Zr on Sc's site next to Zr on Sc's site in cubic Sc2O3 [Ia-3] (charge 0, on the Sc site with 6 O at 2.08 to 2.16 Å, atom: O with 2 Sc at 2.05 to 2.16 Å and 2 Zr at 2.09 to 2.11 Å, 2.1 Å from the defect) was studied in HSE06 ΔSCF on r2SCAN geometries (remark: such values missed their lab check), where its ΔBE(O 1s) vs. defect-free bulk equals 0.41 eV.
Within PBEsol on rescaled r2SCAN geometries, a freestanding 1.34 nm thick membrane with (001) surface orientation, made of orthorhombic Cu$_{3}$Al [Pmmn] (12-layer slab, symmetric Al/Cu termination with the cut plane 0.77 Å above the nearest Cu layer beneath it, a shorter than b) (remark: not checked against measurements) is found to have an energy per atom relative to the bulk crystal at 0 K of 0.168 eV per atom and an excess energy normalized by the nominal surface area at 0 K of 1.51 J/m2.